First-principles data

Sc2Au3In5 (space group Cmc2_1) was studied in DFT (r2SCAN), where its electronic DOS at the Fermi energy equals 0.32 per eV per atom.